Computed values

r²SCAN on HSE06 geometries gives C on O's site next to Zr on Al's site in α-Al2O3 [R-3c] (charge 0, spin 1/2, about C1 symmetry, nucleus: O with 3 Al at 1.84 to 1.98 Å and 1 Zr at 2.08 Å, 4.05 Å from the atom with the most spin) (remark: in a test radical the isotropic part was over 25% off the all-electron value) an isotropic ¹⁷O HFCC of -19.1 MHz and a ¹⁷O anisotropic HFCC A_aniso (A∥ = A_iso + 2A_aniso) of -5.57 MHz.